Calculated properties

tetragonal MnN (I4/m, tetragonal) was studied in PBEsol, where its near-Fermi-level density of states (DOS, window half-width ≈ 0.2 eV) equals 0.755 states/eV per atom. A (110)-oriented film of TiRuRhZn (ca. 8 Å thick, outermost rhodium exchanged for palladium) was studied in vdW-DF-cx (remark: doubtful), where its near-Fermi-level density of states (DOS, window half-width ≈ 0.2 eV) equals 0.575 states/eV per atom.